Computed values

compound & space group & system & method & result \\
\hline
CMn2 & P-3m1 & on the lattice of CV2 & DFT-PBEsol & D(E) averaged from about 0.2 eV below to about 0.2 eV above E$_F$ 0.649 states/eV per atom; avg. Fermi velocity v$_F$ 2.661 10⁵ m/s; spin polarization ratio near the Fermi energy 20.38 %; highest spin magnetic moment among all atomic sites 2.040 μB \\
RhIn & P6$_3$/mmc & with the lattice vectors of PdIn & DFT (LDA) & D(E) averaged from about 0.2 eV below to about 0.2 eV above E$_F$ 0.956 states/eV per atom \\
Ru$_3$Cu & Pmmm & - & DFT-PBEsol & D(E) averaged from about 0.2 eV below to about 0.2 eV above E$_F$ 1.084 states/eV per atom; avg. Fermi velocity v$_F$ 3.629 10⁵ m/s; G$_{Hill}$ 152.4 GPa; Hill-averaged Young's modulus 390.3 GPa; orientationally averaged unscreened plasma frequency 6.376 eV; direction-averaged ρλ 5.700 10⁻¹⁶ Ω m² \\
MgAgAl$_4$ & C2/m & under biaxial strain of +1.6% in the (001) plane & mBEEF & D(E) averaged from about 0.2 eV below to about 0.2 eV above E$_F$ 0.343 states/eV per atom; mean in-plane normal stress in the tension-positive convention 0.761 GPa \\